harmonic transition-state theory on optB88-vdW//rev-vdW-DF2 gives CH₃C(O)CHCCHC(ads) → CH₂C(O)CHCCHC(ads) + H(ads) on the Ru(0001) surface (remark: the same calculation in rev-vdW-DF2 missed its lab check on barriers) a log10(k_1/s⁻¹), forward step, T = 200 °C of 7.9, a log10(k_1/s⁻¹), forward step, T = 300 °C of 8.6, a log10(k_1/s⁻¹), forward step, T = 400 °C of 9.2 and a log10 of the reverse rate constant in s⁻¹ at 300 °C, per site at unit coverages of 6.4.
harmonic transition-state theory on rev-vdW-DF2 predicts that the dissociation of adsorbed MoO₂Cl₂ into adsorbed MoO₂Cl and Cl on Si-precovered Mo(110) (10.7 Si atoms per nm²) (surface cell area 1.12 nm²) (remark: this method missed its lab check on clean surfaces' barriers; an adsorbed state may be short-lived; may be too fast, as any rise to the separated fragments isn't counted) has a log10(k_1/s⁻¹), forward step, T = 200 °C of 9.8, a log10(k_1/s⁻¹), forward step, T = 300 °C of 10.3 and a log10(k_1/s⁻¹), forward step, T = 400 °C of 10.7.